LAK ΔSCF on r²SCAN geometries gives an In atom (with a share of the trapped electrons; neighbours O at 2.09, 2.13, 2.16, 2.23 and 2.38 Å; nearest metal In at 2.88 Å; 2.01 Å from the defect) at an O vacancy (charge 0; the missing O was bonded to 3 In; nearest metals In at 1.9 Å, In at 2.0 Å, In at 2.1 Å, Zn at 2.9 Å and Ga at 3.4 Å) in amorphous InGaZnO4 (cooled at 3 K/ps) (remark: not checked against measurements; a learned potential made the glass) an In 3d XPS binding energy shift vs. the mean over In atoms in the defect-free film of -0.42 eV.